a parallel bilayer of GaS sliding from AbbA BccB to AbbA CaaC stacking, at -2% biaxial strain, sites lettered from the bottom, anions in capitals
functional: rev-vdW-DF2
remark: not checked against measurements
unit-cell parameter frozen at the single-layer value for the imposed strain: 3.528 Å
change in the electrostatic potential offset (upper vacuum plateau minus lower): 37.4 mV
switchable out-of-plane polarization P_2D (half the absolute change in dipole per area): 0.166 pC/m
maximum interlayer shear stress: 277 MPa
monolayer 2D elastic constant C11: 97.8 N/m
monolayer 2D elastic constant C12: 25.5 N/m

few-layer MoSe2 (N = 5) with AbA BcB CaC BcB CaC stacking, site order: bottom to top, uppercase = anion
functional: LDA
remark: not checked against measurements
lattice constant a (taken from the isolated layer and kept fixed): 3.244 Å
electrostatic potential of the top vacuum region relative to the bottom one: -139.1 mV
out-of-plane 2D polarisation (positive upwards): -1.232 pC/m

α-In2Se3-type GaInTe3 QL, atomic order Te-Ga-Te-In-Te (bottom first), polar starting point (bottom metal in tetrahedra, top metal in octahedra), relaxed
functional: PBEsol
remark: not checked against measurements
unit cell length a: 4.208 Å
distance between the top and bottom atomic planes: 7.05 Å
middle-anion height above the mean metal plane: 0.374 Å
out-of-plane 2D polarisation (positive upwards): -7.96 pC/m
V(top vacuum) − V(bottom vacuum): -0.899 V

Al2Te3 analogue of monolayer α-In2Se3, polar starting point (bottom metal in tetrahedra, top metal in octahedra), relaxed
functional: PBEsol
remark: not checked against measurements
unit cell length a: 4.064 Å
distance between the top and bottom atomic planes: 6.86 Å
middle-anion height above the mean metal plane: 0.441 Å
out-of-plane 2D polarisation (positive upwards): -11.55 pC/m
V(top vacuum) − V(bottom vacuum): -1.304 V

a bilayer of SnSSe (S-Sn-Se from the bottom) on ZrSe2 sliding from AbC AbC to AbC BcA stacking, sites lettered from the bottom, anions in capitals, strained to a common lattice
functional: r2SCAN+rVV10
remark: not checked against measurements
unit cell length a: 3.763 Å
ZrSe2 layer strain (biaxial): -0.76 %
biaxial strain imposed on the SnSSe (S-Sn-Se from the bottom) layer: 0.70 %
magnitude of the electrostatic potential step across a lone SnSSe layer on this lattice: 0.301 V
change in the electrostatic potential offset (upper vacuum plateau minus lower): -21.5 mV
switchable out-of-plane polarization P_2D (half the absolute change in dipole per area): 0.095 pC/m

3-layer stack of α-In2Se3-type In2S3 (fourfold side down) in AbBcA BcCaB CaAbC stacking, site order: bottom to top, uppercase = anion
functional: LDA
remark: not checked against measurements
lattice constant a (taken from the isolated layer and kept fixed): 3.824 Å

bilayer of GaSe-type Ga2SSe (S-Ga-Ga-Se from the bottom) on GaSe sliding from AbbA BaaB to AbbA CbbC stacking, stacking sequence read from the bottom up, capital letters denote anions, lattice-matched by strain
functional: optB86b-vdW
remark: not checked against measurements
unit cell length a: 3.727 Å
change in the electrostatic potential offset (upper vacuum plateau minus lower): 3.4 mV
switchable out-of-plane polarization P_2D (half the absolute change in dipole per area): 0.015 pC/m

a bilayer of GaSe-type In2SSe (Se-In-In-S from the bottom) on GaSe-type In2SSe (S-In-In-Se from the bottom) sliding from AbbA BccB to AbbA CaaC stacking, sites lettered from the bottom, anions in capitals
functional: rev-vdW-DF2
remark: not checked against measurements
lattice constant a (taken from the isolated layer and kept fixed): 3.957 Å
change in the electrostatic potential offset (upper vacuum plateau minus lower): 31.7 mV
switchable out-of-plane polarization P_2D (half the absolute change in dipole per area): 0.140 pC/m
monolayer 2D elastic constant C11: 55.1 N/m
monolayer 2D elastic constant C12: 15.1 N/m